Q: What does r2SCAN with spin–orbit coupling give for mobile electrons in BaS<sub>3</sub>O<sub>9</sub> (P2<sub>1</sub>) (remark: The electrons are so heavy that they may hop rather than move in bands, which the calculation assumes)?
A: The Seebeck coefficient at 900 K (doping 1e+18 per cm³) is -776 μV/K, the Seebeck coefficient at 900 K (doping 1e+19 per cm³) is -578 μV/K, the Seebeck coefficient at 900 K (doping 1e+20 per cm³) is -379 μV/K and the Seebeck coefficient at 900 K (doping 1e+21 per cm³) is -173 μV/K.

Task: estimate the r2SCAN meta-GGA result for SrAlIO<sub>6</sub> (P-31c).
Answer: rms displacement along one axis at 298 K (Sr) 0.085 Å, rms displacement along one axis at 298 K (Al) 0.071 Å, rms displacement along one axis at 298 K (I) 0.061 Å and rms displacement along one axis at 298 K (O) 0.084 Å

Q: What does r2SCAN+U give for Ca<sub>3</sub>Mn<sub>2</sub>Si<sub>4</sub>O<sub>14</sub> (C2/c) (remark: without LO-TO splitting)?
A: The highest zone-center phonon frequency is 1056 cm⁻¹.

Q: What does r2SCAN+U give for ZnNiF<sub>4</sub> (Cmmm) (absolute temperature 300 K)?
A: The lattice thermal conductivity within one 100 nm grain (a) is 6.6 W/(m K), the lattice thermal conductivity within one 100 nm grain (b) is 6.9 W/(m K) and the lattice thermal conductivity within one 100 nm grain (c) is 11 W/(m K).

Task: estimate the r2SCAN meta-GGA result for half-Heusler MgPdSb.
Answer: resistivity at 300 K 10 μΩ cm

Q: What does r2SCAN+rVV10 give for GeSiS<sub>3</sub> (P2<sub>1</sub>/c) (absolute temperature 300 K)?
A: The median speed (heat carriers along the best direction) is 1.8 km/s and the median lifetime (heat carriers along the best direction) is 12 ps.

Q: What does r2SCAN and r2SCAN+rVV10 give for Mg<sub>2</sub>Cd<sub>2</sub>TeSe<sub>3</sub> (C2)?
A: The static dielectric constant is 8.

Task: estimate the HSE06 with spin–orbit coupling result for electrons in NaHSO4 (P21/c).
Answer: Seebeck coefficient at 900 K (doping 1e+18 per cm³) -558 μV/K, Seebeck coefficient at 900 K (doping 1e+19 per cm³) -360 μV/K and Seebeck coefficient at 900 K (doping 1e+20 per cm³) -175 μV/K